First-principles data

Formula & Space group & Case & Functional & Remark & Isotropic ²⁷Al HFCC [MHz] & ²⁷Al dipolar hyperfine coupling b (A_∥ = a_iso + 2b) [MHz] \\
\hline
α-Al2O3 & R-3c & N on O's site next to N on O's site, charge +1, spin 1/2, about C1 symmetry, nucleus: Al with 5 O at 1.84 to 1.99 Å and 1 N at 1.93 Å, 1.93 Å from the atom with the most spin & r2SCAN on HSE06 geometries & the isotropic part lacks core polarization & -15.6 & 1.26 \\